With PBEsol ΔSCF on r2SCAN+rVV10 geometries, we obtain for an O atom (in C3H9HfO3; bonded to C and Hf; accepting an H bond from O; one of 2 alike) of reacted Hf(OMe)4 (split into C3H9HfO3 (on O and Si) and CH3O (on Si)) on dried a-SiO<sub>2</sub> with strained, exposed Si atoms and 1.4 free OH groups per nm² (adsorption density 0.69 nm⁻²) (remark: its lab check passed, but had no case like this; one small patch, and a learned potential made the glass; the surface is metastable, as it has a lower form; other products may be lower) an O 1s binding energy (referenced to the vacuum level of the adsorbate-free surface, calibrated to one measured line) of 536.69 eV and an O 1s core-level shift with respect to the substrate line of -1.49 eV.

Calculations on HfO2 (P21/c) (baddeleyite structure, axes a < b < c, β = 100°, in shear on (110) along [001], other stresses relaxed) with DFT (PBEsol) yield a Cauchy shear stress at 1.4% shear strain of 1.23 GPa, a Cauchy shear stress at 3.5% shear strain of 3.10 GPa, a Cauchy shear stress at 7% shear strain of 6.19 GPa, a Cauchy shear stress at 10.5% shear strain of 9.15 GPa, a Cauchy shear stress at 12.2% shear strain of 10.5 GPa and a Cauchy shear stress at 14% shear strain of 11.7 GPa.